DFT results

We ran PBEsol ΔSCF on r2SCAN+rVV10 geometries on a Ge atom (bonded to 3 Cu of the surface) of reacted GeI4 (split into GeI (on Cu) and 3 × I (on Cu)) on bare Cu(111) (coverage 1.14 per nm²) (remark: its lab check passed, but had no case like this; a 3p hole stands in for the 3d one; other products may be lower) and found that its core-level Ge 3d5/2 binding energy (from the Fermi level, calibrated to one measured line) is 28.95 eV.
We ran HSE06 ΔSCF on r2SCAN+rVV10 geometries on clean Ge(100)-p(2×2) with buckled dimers (remark: a 3p hole stands in for the 3d one) and found that its core-level Ge 3d5/2 binding energy (interior line, about 4 Å deep, from the vacuum level, calibrated to one measured line) is 33.82 eV.
When a surface Ge atom (bonded to H and 2 Ge, and to N of the adsorbate; level with the adsorbate-free surface's top heavy atom) beside reacted NF3 (split into F2N (on Ge) and F (on Si)) on Si0.5Ge0.5(100)-(2×1), with one H on each dimer atom (coverage 0.82 per nm²) is calculated with HSE06 ΔSCF on r2SCAN+rVV10 geometries (remark: one random arrangement of the alloy; a 3p hole stands in for the 3d one; other products may be lower), the core-level Ge 3d5/2 binding energy (from the vacuum level of the adsorbate-free surface, calibrated to one measured line) is 34.37 eV and the core-level Ge 3d5/2 binding-energy shift (relative to the substrate's own line) is 0.68 eV.
When a Ge atom (in C6H20GeHfN3O3; bonded to 3 O, and to O of the surface) of the adsorbed product of the step Ge-O-H* + Hf(NMe2)4 → Ge-O-Hf(NMe2)3* + HNMe2 (earlier: GeCl4 binds at O-H and loses Cl as HCl, then H2O replaces the grafted group's Cl with OH, releasing HCl (three times)) on α-cristobalite SiO$_2$(101) with 4.9 Q³ silanols/nm² (coverage 0.61 per nm²) is calculated with r2SCAN ΔSCF on r2SCAN+rVV10 geometries (remark: its lab check passed, but had no case like this; a 3p hole stands in for the 3d one; the product may have lower forms), the core-level Ge 3d5/2 binding energy (from the vacuum level of the adsorbate-free surface, calibrated to one measured line) is 37.27 eV.